Computed values

## vanadium-for-tungsten substitution paired with an adjacent hydrogen adatom in free-standing 2H-phase monolayer WSe₂
HSE results
remark: the same atoms are lower as another defect; such sites, shapes and spins missed their lab check
d(V–Se) to the nearest neighbour at q = -1: 2.45 Å
Bader charge on V (q = -1): 1.29 e
d(H–Se) to the nearest neighbour at q = -1: 1.50 Å
z(H) − z(outer atomic plane), charge state q = -1: 1.10 Å
Bader charge on H (q = -1): -0.09 e